Computed values

compound  symmetry  system  functional  calculated electronic band gap [eV]
BiAuNF  P3m1  -  optB88-vdW  0.58
Hf2CaBaO6  P4/mmm  -  PBE0@PBE  6.17
stannite-type SnZnCu2S4  -  +1.5% shear strain between [110] and [001]  PBEsol  0.00
PbGe4STe4  R3m  -  rVV10  0.71